We ran GGA-PBEsol on a (010)-oriented surface of Ag$_2$GeS$_3$ [Cc, monoclinic] (film thickness 6.0 Å) and found that its conduction band minimum below the vacuum level is 4.9 eV.

When Nb$_3$TaTi [C2/m, monoclinic] is calculated with r²SCAN, the near-Fermi-level density of states (DOS, window half-width ≈ 0.2 eV) is 1.427 states/eV per atom.

When YScSn [P4/nmm] is calculated with GGA-PBEsol, the volume is 26 A^3/atom.

We ran LDA on niobium phosphide (NbP) [P2$_1$/m, monoclinic] and found that its near-Fermi-level density of states (DOS, window half-width ≈ 0.4 eV) is 0.524 states/eV per atom.

We ran PET-MAD-S 1.6 (machine-learned potential) on v$_{\mathrm{Sn}}^{0}$ in Hf$_3$C$_2$Sn [P6$_3$/mmc, hexagonal] (36-atom host supercell, chemical potentials taken from the elemental phases) and found that its defect formation energy is 2.4 eV.

We ran r²SCAN+rVV10 on the (100) surface of FeBi2F8 [C2/m] (9.3 Å film) and found that its γ$_{surf}$ is 1.0 J/m².

When Va$_{\mathrm{S}}^{0}$ (next to 2 Nb and 1 V) in V$_2$WNbS$_8$ [Pmm2, orthorhombic] (24 atoms/cell) is calculated with r²SCAN+D3(BJ), the near-Fermi-level density of states (DOS, window half-width ≈ 0.4 eV) is 0.364 states/eV per atom, the spin polarization near the Fermi level is -13.48 %, the net magnetic moment of the simulation cell (spin only) is 3.036 μ_B and the largest on-site spin moment is 0.902 μ_B.

When a (001) film of Y5AuTe4 (about 9 Å thick (on the ordered crystal's own axes), with Gd for the outermost Y) is calculated with GGA-PBEsol, the net spin moment is 2.4 Bohr magnetons per atom.

When a (100) film of IrCuZnGa (about 10 Å thick, with Li for the outermost Cu) is calculated with HSE06, the WF is 4.1 eV.

When AlCu$_2$Pd [F-43m, cubic] is calculated with EAM (force field), the C11 is 90.72 GPa, the C12 is 114.4 GPa and the C44 is 56.21 GPa.

When a (001)-oriented surface of PtCoSi$_2$ [P2$_1$, monoclinic] (film thickness 14.1 Å) is calculated with GGA-PBEsol, the γ$_{surf}$ is 1.3 J/m².

When Ta$_2$SbO$_7$F [Cmmm, orthorhombic] is calculated with GGA-PBEsol, the harmonic mean of the directional hole effective masses is 2.173 mₑ.

We ran HSE06 on a (10-10)-oriented surface of GaZnAu$_4$Sc$_2$ [R-3m, rhombohedral] (film thickness 4.0 Å) (remark: doubtful: it includes the strain energy of another functional's geometry) and found that its γ$_{surf}$ is 1.1 J/m².

We ran r²SCAN+D3(BJ) on a (0001)-oriented surface of InCu$_3$ [P6$_3$/mmc, hexagonal] (film thickness 10.7 Å) and found that its near-Fermi-level density of states (DOS, window half-width ≈ 0.2 eV) is 0.341 states/eV per atom.

We ran HSE06 on a (11-20)-oriented surface of MgRbSbBr$_6$ [P312, trigonal] (film thickness 14.1 Å) and found that its γ$_{surf}$ is 0.1 J/m².

We ran MACE-MPA-0 (machine-learned potential) on a neutral Te interstitial in Cd6SSe2Te3 [Pmm2] (24-atom cell, from the pure elements) and found that its defect formation energy is 1.5 eV.